Q: What does MACE-MPA-0 (machine-learned potential) give for a neutral Au vacancy (8-fold site) in MgAu6 (P4/mmm) (28-atom cell, Mg-rich)?
A: The defect formation energy is 0.5 eV.

Q: What does optB88-vdW give for a neutral Ba vacancy in BaAl2Sn2 (P4/nmm) (30-atom cell, from the pure elements) (remark: doubtful: it includes the strain energy of another functional's geometry)?
A: The defect formation energy is 2.3 eV.

Task: estimate the HSE06 result for a Sc_Cu^0 center (site 3 of 3) in MgSc6Cu5 (Cmmm, No. 65) (36-atom host supercell, chemical potentials taken from the elemental phases) (remark: doubtful: it includes the strain energy of another functional's geometry).
Answer: defect formation energy 2.0 eV

Q: What does r2SCAN give for a Cd_i^0 center in RaCd2P2 (I4/mmm, No. 139) (25-atom host supercell, chemical potentials taken from the elemental phases)?
A: The defect formation energy is 4.0 eV.